DFT results

Calculations on C$_{8}$H$_{10}$ClN$_{3}$O (space group P$\bar{1}$, #2) with r2SCAN+rVV10 yield a shortest H–O bond length of 0.98 Å, a shortest H–N bond length of 1.02 Å, a shortest C–H bond length of 1.07 Å, a shortest C–N bond length of 1.34 Å, a shortest N–N distance of 1.34 Å and a shortest H–Cl bond length of 2.14 Å. With r²SCAN, we obtain for Ba$_{4}$ZnAl$_{3}$ (space group Pmm2, #25) a shortest Zn–Al bond length of 2.52 Å, a shortest Al–Al distance of 2.61 Å, a shortest Ba–Zn bond length of 3.44 Å and a shortest Ba–Al bond length of 3.46 Å.